{"compound": "ZrO2(-111) (monoclinic, fluorinated surface, 18.0 F/nm²)", "system": "ligand transfer F* + TiCl4 → Cl* + TiFCl3, which hands Cl to a top Zr atom (originally bonded to 5 F and 3 O), A = 1.33 nm² per surface cell", "method": "ωB97M-V//r2SCAN+rVV10", "remark": "r2SCAN+rVV10 missed its lab check on barriers; a higher saddle may lie on the way; a lower path may exist; other bonds change too; the product has a lower form; the starting site has a lower form; the surface is metastable, as it has a lower form", "overall activation energy with desorption included, taken as the largest climb from any state to a later one [eV]": 2.05}
{"compound": "free-standing rutile (P42/mnm) GeO2(101) slab with 3 cation layers", "system": "uncovered surfaces", "method": "PBEsol on r2SCAN+rVV10 geometries", "remark": "not checked against measurements; it may have no barrier to the lower form; only metastable", "specific surface energy (mean of both faces) [J/m^2]": 1.62, "energy above the bulk P42/mnm rutile phase [meV per cation]": 783.0, "size of the vacuum-level shift from one face to the other [eV]": 0.00}
{"compound": "gas-phase dissociative electron attachment e⁻ + Si(vinyl)4 → Si(vinyl)3⁻ + C2H3", "method": "B2GP-PLYP-D3(BJ)//ωB97X-D3(BJ)", "remark": "not checked against measurements", "thermodynamic energy threshold E_thr at 0 K [eV]": 2.84}
{"compound": "CH3NC(CH3)NCHO adsorbate on Cu(111)", "method": "optB88-vdW//rev-vdW-DF2", "remark": "the same calculation in rev-vdW-DF2 missed its lab check", "E_form using CH4, NH3, H2O and H2 gases as references [eV]": 4.17}
{"compound": "amorphous-phase InGaZnO4", "system": "hydroxyl's H at interstitial H (charge +1)", "method": "HSE06 on r2SCAN geometries", "remark": "such values missed their lab check, which had only other elements; a learned potential made the glass; some sites aren't minima in HSE06; some sites include a lasting rearrangement of the glass", "²H quadrupole coupling e²qQ/h (C_Q), average magnitude over the 6 sites with the H-bearing O bonded to 2 In and 1 Ga [MHz]": 0.255, "²H quadrupole coupling e²qQ/h (C_Q), average magnitude over the 4 sites with the H-bearing O bonded to 2 In and 1 Zn [MHz]": 0.213, "size of the quadrupole coupling C_Q of ²H (mean over the 3 sites where its O is bonded to 3 In) [MHz]": 0.264, "²H quadrupole coupling e²qQ/h (C_Q), average magnitude over the 8 sites with the H-bearing O bonded to 1 In and 1 Ga [MHz]": 0.193, "size of the quadrupole coupling C_Q of ²H (mean over the 8 sites where its O is bonded to 1 In, 1 Ga and 1 Zn) [MHz]": 0.251, "²H quadrupole coupling e²qQ/h (C_Q), average magnitude over the 4 sites with the H-bearing O bonded to 1 In and 1 Zn [MHz]": 0.259}
{"compound": "the third transition state in the aqueous cleavage of the Si-N bond of Si(OH)3-NHSiF3 (a cluster model of silicon nitride) by HF", "system": "3 further explicit waters, etchant at 1 mol/L, associative path; at this point: Si-N breaks", "method": "B3LYP-D4/C-PCM", "Si–N distance to the leaving group [Å]": 2.294, "magnitude of the imaginary frequency ν‡ [cm⁻¹]": 102}
{"compound": "3-atom Ir cluster on hydroxylated monoclinic HfO2(-111), with 2.3 terminal OH and 2.3 bridging OH per nm²", "system": "energetically lowest form found, including reactive binding to the surface", "method": "r2SCAN+rVV10", "remark": "this method missed its lab check; may include a change of the surface itself; it reacts with the surface, and a lower structure may well be missing", "E_b = [n E_adatom/slab − E_cluster/slab − (n − 1) E_slab]/n [eV]": 1.13, "formation energy per atom relative to the bulk metal [eV]": 2.89, "per-atom atomisation energy of the adsorbed cluster into gas-phase atoms, leaving the clean slab [eV]": 4.69}
{"compound": "CoSi2", "space_group": "Fm-3m", "system": "unsupported (111) film with a thickness of 1.84 nm, made, atomic layers: 18, termination: Si on Co (both surfaces), as-cut outer layer spacing: 0.77 Å, adsorbate: H (ordered, top surface), coverage: 8.2 atoms/nm²", "method": "PBEsol on rescaled r2SCAN geometries", "remark": "not checked against measurements", "surface binding energy per adsorbed H atom with respect to ½ H2 (negative if favourable, not ZPE-corrected) [eV]": -0.48}
{"compound": "free-standing wz-AlN(0001) (bulk space group P6_3mc, thickness of 7 cation layers)", "system": "2×2 cell, adsorbates: OH⁻ (positive face) and H⁺ (negative face), coverage 3 per 33 Å² on each face", "method": "r2SCAN+rVV10", "remark": "not checked against measurements", "mean metal–ligand bond distance ⟨d⟩ in metal layer 7 numbered from the positive polar face [Å]": 1.876}
{"compound": "single Ag adatom on free-standing monolayer h-BN with one B monovacancy under 4% biaxial tensile strain", "system": "adatom binding site, substrate supercell of 71 atoms", "method": "HSE06+rVV10 on r2SCAN+rVV10 geometries", "absolute HOMO level on the vacuum scale, atom side [eV]": -6.40, "lowest unoccupied eigenvalue aligned to the electrostatic vacuum potential on the atom's side [eV]": -4.02}
{"compound": "TiN", "space_group": "Fm-3m", "method": "PBEsol on rescaled r2SCAN geometries", "remark": "not checked against measurements", "ballistic conductance per cross-sectional area of the bulk crystal for [1-21] transport at 300 K [×10¹⁵ S/m²]": 1.30}
{"compound": "an isolated pair of neutral Al and Sn atoms", "system": "lowest electronic state found, head-on collision, by centre-of-mass energy", "method": "scalar-relativistic LDA", "remark": "not checked against measurements; the basis may hold a barely bound electron too tightly", "apsis of the collision at 3000 eV [Å]": 0.3618}
{"compound": "vacant N site near the interface of Si3N4 on both polar faces of Al0.25Ga0.75N", "system": "5.3 Å deep in a-Si3N4 on N-face Al0.25Ga0.75N (000-1), interface 2, 3 Si neighbours", "method": "r2SCAN", "remark": "one site in one model; a metastable level in HSE06; includes a wider rearrangement of the stack; the same calculation in HSE06 missed its lab check", "ε(+2/+1) − E_VBM, Al0.25Ga0.75N [eV]": 1.28}
{"compound": "gaseous Zn(C19H27N2)(Me) (C19H27N2 has SMILES c1ccc([N-]C2CCCCC2)c(=NC2CCCCC2)cc1)", "system": "from the crystal with space group P-1, 4 formula units per primitive cell", "method": "rev-vdW-DF2", "dipole moment μ [D]": 1.07, "mean bond length ⟨d(Zn–N)⟩ [Å]": 1.983, "mean bond length ⟨d(Zn–C)⟩ [Å]": 1.945}
{"compound": "gaseous SiH2(OMe2)", "system": "name: (dimethyl ether)dihydridosilicon", "method": "binary-encounter-Bethe (BEB) theory on Hartree-Fock orbitals with an ωB97M-V threshold", "remark": "not checked against measurements", "electron collisional ionisation rate coefficient in a Maxwellian plasma with kT_e = 2 eV [m³/s]": 9.9e-16, "electron collisional ionisation rate coefficient in a Maxwellian plasma with kT_e = 3 eV [m³/s]": 5.1e-15, "electron collisional ionisation rate coefficient in a Maxwellian plasma with kT_e = 5 eV [m³/s]": 2.4e-14, "electron collisional ionisation rate coefficient in a Maxwellian plasma with kT_e = 10 eV [m³/s]": 9.7e-14}
{"compound": "bare Mo(110)", "system": "reaction MoO2Cl2 → MoO2Cl* + Cl* at a full inhibitor layer of (dimethylamino)trimethylsilane (bound by SiMe3(NMe2) → SiC5H14N* + ½ H2; 2.0 per nm²), 1.54 nm² cell", "method": "r2SCAN+rVV10", "remark": "not checked against measurements; the inhibitors move aside, over an unknown barrier", "reaction energy before product desorption, relative to the separated reactants [eV]": -5.48}